Simulation summary

According to transition-state theory on optB88-vdW//r²SCAN+rVV10, MoO2Cl2 adsorbed on a full inhibitor layer of methanesulfonic acid (bound by MeSO3H → CH3SO3* + ½ H2; 5.6 per nm²), less one molecule per cell, on bare TiN(100) surface (1.78 nm² supercell, gas pressure 10 Pa) (remark: not checked against measurements; its electronic state is in doubt; with estimated vibrations) has a log10 of the fractional coverage of physisorbed or chemisorbed intact molecules in equilibrium with the gas at 400 °C, not counting reactions of -4.1. According to transition-state theory on r²SCAN+rVV10, HfCl4 adsorbed on a full inhibitor layer of CF3C2H4SH (bound by CF3C2H4SH → C3H4SF3* + ½ H2; 5.7 per nm²), less one molecule per cell, on bare ruthenium(0001) (1.57 nm² supercell, gas pressure 10 Pa) (remark: not checked against measurements; the reference layer relaxed to a lower form; with estimated vibrations) has a log10 of the fractional coverage of physisorbed or chemisorbed intact molecules in equilibrium with the gas at 250 °C, not counting reactions of -9.3. At the transition-state theory on rev-vdW-DF2//r²SCAN+rVV10 level, tetrakis(dimethylamido)hafnium adsorbed on aminated monoclinic HfO2(001), with 3.8 bridging NH2 and 3.8 bridging OH per nm² (1.06 nm² cell, gas at 10 Pa) (remark: not checked against measurements; crowded by its periodic images; the slab has a lower form) shows a log10 of the fractional coverage of physisorbed or chemisorbed intact molecules in equilibrium with the gas at 250 °C, not counting reactions of -11.9. At the transition-state theory on r²SCAN+rVV10 level, MoF6 adsorbed on a full inhibitor layer of ethanol (bound by EtOH → C2H5O* + ½ H2; 6.7 per nm²) on bare W(110) (1.48 nm² cell, gas at 10 Pa) (remark: not checked against measurements; it binds more strongly between the inhibitors; the adsorbed precursor is ionized, so this holds only at about one per cell; with estimated vibrations) shows a log10 of the fractional coverage of physisorbed or chemisorbed intact molecules in equilibrium with the gas at 400 °C, not counting reactions of 0.0. According to transition-state theory on rev-vdW-DF2//r²SCAN+rVV10, (cyclopentadienyl)tris(dimethylamido)hafnium adsorbed on a full inhibitor layer of octylphosphonic acid (bound by OctPO3H2 + NH2* → PC8H18O3* + NH3; 4.3 per nm²), less one molecule per cell, on amorphous Si3N4 with 4.3 NH2 and 4.3 NH per nm² (1.16 nm² cell, gas at 10 Pa) (remark: not checked against measurements; one patch of a glass that a learned potential made; the reference layer relaxed to a lower form; the slab has a lower form; with estimated vibrations) has a log10 of the fractional coverage of physisorbed or chemisorbed intact molecules in equilibrium with the gas at 250 °C, not counting reactions of -10.1. According to transition-state theory on ωB97M-V//r²SCAN+rVV10, MoO2Cl2 adsorbed on a full inhibitor layer of (dimethylamino)dimethyl(3,3,3-trifluoropropyl)silane (bound by SiMe2(C2H4CF3)(NMe2) + H* → SiC5H10F3* + C2H7N; 2.1 per nm²) on amorphous SiO2 with 4.1 OH per nm² (1.45 nm² cell, gas at 10 Pa) (remark: not checked against measurements; one patch of a glass that a learned potential made; the slab has a lower form; with estimated vibrations) has a log10 of the fractional coverage of physisorbed or chemisorbed intact molecules in equilibrium with the gas at 400 °C, not counting reactions of -9.3. At the transition-state theory on r²SCAN+rVV10 level, tricarbonyl(trimethylenemethane)ruthenium adsorbed on a full inhibitor layer of acetylacetone (enol) (bound by Hacac → C5H7O2* + ½ H2; 2.7 per nm²), less one molecule per cell, on bare copper(111) (1.48 nm² supercell, gas pressure 10 Pa) (remark: not checked against measurements; the inhibitors move aside, over an unknown barrier; with estimated vibrations) shows a log10 of the fractional coverage of physisorbed or chemisorbed intact molecules in equilibrium with the gas at 250 °C, not counting reactions of -3.4. At the transition-state theory on HSE06-D3(BJ)//r²SCAN+rVV10 level, tricarbonyl(trimethylenemethane)ruthenium adsorbed on a full inhibitor layer of (dimethylamino)trimethylsilane (bound by SiMe3(NMe2) + H* → SiC3H9* + C2H7N; 2.8 per nm²), less one molecule per cell, on (0001)-oriented wurtzite ZnO with a hydroxyl-terminated surface carrying 5.6 bridged OH groups/nm² (1.44 nm² supercell, gas pressure 10 Pa) (remark: not checked against measurements; the polar slab has an unscreened field; with estimated vibrations) shows a log10 of the fractional coverage of physisorbed or chemisorbed intact molecules in equilibrium with the gas at 250 °C, not counting reactions of -6.2. According to transition-state theory on rev-vdW-DF2//r²SCAN+rVV10, MoCl5 adsorbed on a full inhibitor layer of butanethiol (bound by BuSH + OH* → C4H9S* + H2O; 3.8 per nm²) on disordered RuO<sub>2</sub> adlayer on Ru(0001) with surface OH coverage of 3.8 per nm² (model of native RuOx on Ru) (1.57 nm² supercell, gas pressure 10 Pa) (remark: not checked against measurements; its electronic state is in doubt; one patch of a glass that a learned potential made; the adsorbed precursor is ionized, so this holds only at about one per cell; with estimated vibrations) has a log10 of the fractional coverage of physisorbed or chemisorbed intact molecules in equilibrium with the gas at 400 °C, not counting reactions of -5.7. According to transition-state theory on rev-vdW-DF2//r²SCAN+rVV10, MoCl5 adsorbed on a full inhibitor layer of iodoethane (bound by EtI → C2H5* + I*; 2.6 per nm²), less one molecule per cell, on bare Mo(110) (1.54 nm² cell, gas at 10 Pa) (remark: not checked against measurements; the inhibitors move aside, over an unknown barrier; with estimated vibrations) has a log10 of the fractional coverage of physisorbed or chemisorbed intact molecules in equilibrium with the gas at 400 °C, not counting reactions of 0.0. According to transition-state theory on HSE06-D3(BJ)//r²SCAN+rVV10, tetrakis(dimethylamido)hafnium adsorbed on a full inhibitor layer of 3-hexyne (bound by hexyne + H* → C6H11*; 2.7 per nm²), less one molecule per cell, on amorphous WO3 with 4.1 OH per nm² (a model of tungsten's native oxide) (1.46 nm² cell, gas at 10 Pa) (remark: not checked against measurements; one patch of a glass that a learned potential made; with estimated vibrations) has a log10 of the fractional coverage of physisorbed or chemisorbed intact molecules in equilibrium with the gas at 250 °C, not counting reactions of -5.9.